First-principles data

With PBEsol, we obtain for Rb2InLaS4 in P2/m, No. 10 a calculated Eg of 1.21 eV.
With vdW-DF2, we obtain for Hf3Se2 in I4/mmm a K0 of 47 GPa.
With HISS, we obtain for W2OF8 in C2/m, No. 12 a calculated Eg of 1.61 eV.
Calculations on In in I4/mmm (+2% uniaxial strain along [001], other dimensions held) with PBEsol+D3(BJ) yield a basal-plane ρλ of 7.363 10⁻¹⁶ Ω m² and a ρ0 × λ (∥ c) of 6.698 10⁻¹⁶ Ω m².
Calculations on BaYSe2F in P4/mmm with PBEsol yield a frequency of the lowest Γ-point optical mode (negative values denote imaginary frequencies) of 41.90 cm-1, a mean high-frequency relative permittivity of 5.856 and an orientationally averaged refractive index in the long-wavelength limit of 2.420.
Calculations on Rb2AgAlCl6 in Fm-3m, No. 225 with vdW-DF2 yield an atomic volume of 27.4 Å3/atom.
With HSE06, we obtain for tialite (aluminum titanate) (under uniaxial strain of +2% in the [001] direction, other dimensions fixed) a calculated Eg of 4.77 eV.
Calculations on quaternary Heusler MnCoNiSn ((001) biaxial strain, ε = +0.5%) with r²SCAN yield a theoretical density of 8.753 g/cm3, an average distance from each atom to its closest neighbor of 2.618 Å, a minimum distance from Mn to its nearest neighbors of 2.618 Å, a longest center-to-vertex distance in the Mn coordination polyhedron of 2.618 Å and an out-of-plane strain normal to (001) of -0.554 %.
Calculations on Sr2TeH2 in I4/mmm, No. 139 with MS2 yield a directional harmonic mean hole mass ⟨1/mh*⟩⁻¹ of 0.643 m_0.
With HSE06, we obtain for lithium nitride (Li3N) in Pm-3m, No. 221 a calculated Eg of 1.67 eV. In experiments on Li3N (P6/mmm), the band gap is 2.2 eV (300 K).
Calculations on L10 NiFe in P4/mmm, No. 123 (uniaxial strain ε = +3% along [100]) with HSE06 (remark: without LO-TO splitting) yield a highest-frequency Γ mode without LO–TO splitting of 249 cm-1.
With rMGGAC, we obtain for AgGa2PTe2 in I-4m2, No. 119 (remark: doubtful) a directional harmonic mean hole mass ⟨1/mh*⟩⁻¹ of 0.301 m_0.
Calculations on Sc6SbAs2Se3 in C2/m, No. 12 with HSE06 yield a K0 of 88 GPa.
Calculations on TiTaWRh in F-43m, No. 216 with rSCAN yield a mean magnitude of the group velocity on the Fermi surface of 3.866 10⁵ m/s.
With PET-OMAD-S (machine-learned potential), we obtain for CoAl2 in Fm-3m a K0 of 113 GPa.
With RPA@r2SCAN, we obtain for Sc2S in P4/nmm, No. 129 (remark: doubtful: it includes the strain energy of another functional's geometry) an E_form of -1.39 eV per atom.
Calculations on HfPtSSe3 in P3m1 (at 1.5 GPa) with rVV10 yield a frequency of the lowest Γ-point optical mode (negative values denote imaginary frequencies) of 29.05 cm-1.
With PBEsol, we obtain for Cd3Zn4Se7 in R3m, No. 160 ((0001) biaxial strain, ε = +2%) an E_strain of 6.068 meV per atom and an average in-plane normal stress (+ tensile, − compressive) of 1.926 GPa.
With PET-OMAD-S (machine-learned potential), we obtain for PtAlGe in F-43m (remark: without LO-TO splitting) a highest-frequency Γ mode without LO–TO splitting of 257 cm-1.
With r²SCAN, we obtain for anti-CdI2-type dititanium oxide (uniaxial strain ε = +2% along [1-100]) (remark: without LO-TO splitting) a highest-frequency Γ mode without LO–TO splitting of 493 cm-1.
Calculations on tungsten ditelluride (WTe2) in R3m, No. 160 ((0001) biaxial strain, ε = -1.5%) with r2SCAN+rVV10 yield an a-axis lattice constant of 3.495 Å, a c-axis length of 21.72 Å, a theoretical density of 9.518 g/cm3, an average distance from each atom to its closest neighbor of 2.717 Å, a minimum distance from W to its nearest neighbors of 2.717 Å and a longest center-to-vertex distance in the W coordination polyhedron of 2.718 Å. When unstrained WTe2 (Pmn21) is measured, the density is 9.4 g/cm³.
Calculations on Ba3MoO6 in C2/m with HISS+SOC yield a polycrystalline transverse sound velocity of 1.996 km/s and a Debye temperature (elastic) of 263.6 K.
Calculations on MoPt in P4/mmm, No. 123 with PBEsol yield an atomic volume of 14.9 Å3/atom.
Calculations on MoNbRuCu in P2/m, No. 10 (in the TaNbRuCu lattice) with optB88-vdW yield a D(E) averaged from about 0.2 eV below to about 0.2 eV above EF of 0.860 states/eV per atom and a mean magnitude of the group velocity on the Fermi surface of 3.976 10⁵ m/s.